DFT results

the Ti-Rh compound TiRh (P-6m2, No. 187) was studied in PBE, where its calculated band gap equals 0.00 eV. Experiment gives TiRh (phase not stated) a band gap of 0 eV (a metal, no gap).